First-principles data

Formula	System	Functional	Remark	Result
a 3-layer stack of WSe2 in AbA CaC AcA stacking	sites lettered from the bottom, anions in capitals	rev-vdW-DF2 with spin-orbit coupling	not checked against measurements	valence-band maximum (VBM) at K vs. vacuum above the slab -5.032 eV; contribution of layer 1 from the bottom to the valence band maximum 99 %; contribution of layer 2 from the bottom to the valence band maximum 1 %; contribution of layer 3 from the bottom to the valence band maximum 0.00 %; CBM energy at 0.56 of the distance from Γ to K, referenced to the top-surface vacuum level -4.038 eV; share of the CBM partial charge density in layer 1 from the bottom 24 %
4-layer MoS2 slab with the stacking sequence AbA CaC BcB CbC	sites lettered from the bottom, anions in capitals	rev-vdW-DF2 with spin-orbit coupling	not checked against measurements	Γ-point valence band edge referenced to the upper vacuum level -5.498 eV; contribution of layer 1 from the bottom to the valence band maximum 20 %; contribution of layer 2 from the bottom to the valence band maximum 50 %; contribution of layer 3 from the bottom to the valence band maximum 26 %; contribution of layer 4 from the bottom to the valence band maximum 4 %; CBM energy at 0.53 of the distance from Γ to K, referenced to the top-surface vacuum level -4.555 eV